Within r²SCAN, a Ga atom (bonded to 4 O; 2.90 Å from the defect) at interstitial H (charge -1; as a hydroxyl; nearest metals Ga at 2.4 Å, In at 2.6 Å, Ga at 2.7 Å, Ga at 2.9 Å and Zn at 3.1 Å) in a-InGaZnO4 cooled at a rate of 3 × 10¹² K/s (remark: not checked against measurements; a learned potential made the glass; metals trap two of the electrons, and in HSE06 such forms are almost never as stable as charge +1; without the cell's charged background, about 0.2 eV higher per unit of positive charge; with the core hole its sign may differ) is found to have an initial-state chemical shift of the Ga 1s binding energy from its mean in the defect-free film of -0.08 eV and a Ga 1s binding energy shift in the initial-state approximation, relative to the same atom without the defect of -0.05 eV.